- monoclinic HfO2 (space group P21/c), In on Hf's site next to Lu on Hf's site, net spin 0 μB at charge 0 and 1 μB at charge -1: HISS + one-dimensional multiphonon theory with HSE06 coupling (remark: one charge is never the lowest (negative U); the carrier changes its orbital on the way; one vibration describes it poorly; the host also self-traps holes; other routes probably dominate; such values missed their lab check badly, and real capture can be far faster) direct multiphonon-emission cross section for valence-band hole capture at 300 K, q = -1 7.8e-21 cm²
- amorphous SiO2 with 4.1 OH per nm², band of the C-C stretch of CH3 bonded to C (mixed with the rock of CH3 bonded to C; the higher in wavenumber of 2 such; 2 modes per cell) at the reacting site after the step O-H* + O-Hf(NEtMe)3* → (O)2Hf(NEtMe)2* + HNEtMe (earlier: Hf(NEtMe)4 binds at O-H and loses NEtMe as HNEtMe), 1.5 nm² cell: r2SCAN+rVV10 (remark: one small patch, and a learned potential made the glass; the product may have lower forms) average length of the stretching bonds 1.524 Å, k_∥ (Cartesian, interatomic, along the bond) 17.7 eV/Å², assigned motion's contribution to the vibrational band 32 %
- Ti2N (space group P42/mnm), Hf diffusion via vacancies, on Ti's site, paired with a vacancy of Ti: RPBE on r2SCAN geometries (remark: the same calculation in r2SCAN missed its lab check) diffusion activation energy at constant vacancy concentration 2.11 eV
- alpha-Al2O3 (space group R-3c), C on Al's site, net spin 0 μB at charge +1 and 1 μB at charge 0: HISS mass-weighted atomic displacement between the relaxed +1 and 0 charge states 1.51 amu^½ Å, largest shift in atomic position between the relaxed +1 and 0 charge states 0.19 Å
- monoclinic ZrO2, pair made of Zr-site Ge and Zr-site Ge, in its lowest form at each charge: HSE06 hybrid DFT (remark: not checked against measurements) relaxation volume of the defect with charge 0 -5.3 Å3, strain derivative of the formation energy in charge state 0 under tensile biaxial strain in the (001) plane 318 meV/%, strain derivative of the defect formation energy under uniaxial tension along [100], charge state 0 64 meV/%
- GaN, pair made of a Ga vacancy defect and Ga-site In, net spin 2 μB at charge +1 and 3 μB at charge 0: r2SCAN meta-GGA (remark: the same atoms are lower as another defect; may be a broken-symmetry spin state; the spin is unsure; this method missed its lab check) (0/+1) level relative to the valence band maximum 0.02 eV, (0/+1) level's depth below the conduction band minimum 2.34 eV
- TaN (space group P-6m2), free-standing 1.3 nm thick (0001) film, 9 atomic layers, both faces Ta-terminated, with 6.7 N atoms/nm² adsorbed in an ordered layer on the top face: RPBE on rescaled r2SCAN geometries (remark: a slightly lower magnetic state may exist) density of states at the Fermi energy per conductor atom 0.309 states/(eV atom)
- amorphous Si3N4 slab bearing 4.3 NH2 and 4.3 NH per square nanometer of surface, etch step (*N)2(*NH)SiF + HF(g) → (*N)(*NH)SiF2 + *NH (HF breaking the Si-N back bond (to *N)), at the Si that starts bonded to F at 1.61, N at 1.70, N at 1.78 and N at 1.82 Å, whose 1.78 Å bond breaks, 1.16 nm² cell: r2SCAN+rVV10 (remark: its edge-sharing tetrahedra may be unusually reactive; one patch of a glass that a learned potential made; one site of one small amorphous model; the surface is metastable, as it has a lower form) Δμ_⊥ per cell (initial surface → adsorbed products, outward positive) -0.01 e Å
- Si(100)-(2×1), with one F on each dimer atom, etch step F2(g) → F (on a further Si) + F (on the site's neighbour Si and the site's own Si), with the surface's Si-Si (the named bond) parted (the first reaction of F2 near the Si-Si back bond of (*Si)2(*SiF)SiF; biaxially strained by -2%), 1.14 nm² cell: r2SCAN+rVV10 scissile F–F bond length in the transition-state geometry 1.44 Å
- GaAs, pair made of a H interstitial and Ga-site Mg, charge 0, Cs symmetry, local vibrational mode: the highest of 5, mainly a stretch of As-H: r2SCAN meta-GGA (remark: the cell may be too small; rough, as the stretch pulls hard on its neighbours) harmonic frequency shift on replacing the defect's hydrogen with deuterium -652.9 cm⁻¹, harmonic frequency ratio r = ω(H)/ω(D) for deuterium substitution of the defect's hydrogen 1.406
- bare (111)-oriented copper surface, Si atom (bonded to 3 O and C) of intact adsorbed SiPh(OMe)3, coverage 0.67 per nm²: r2SCAN on r2SCAN+rVV10 geometries ground-state QTAIM charge of Si 3.10 e, Bader charge of Si with the core hole (hole charge included) 2.93 e, core-hole-induced increase in the adsorbate's Bader electron count (overestimates CT) 0.56
- [Ga(C5H10NO2S)(H2O)4]²⁺ in aqueous solution, octahedral, singlet, ligand bound by 1 amine N and 1 carboxyl O; ligand, in any protonation state: L-methioninate: ωB97M-V/SMD//B3LYP-D4 with 12 explicit outer waters total IAO charge on the outer water molecules 0.59 e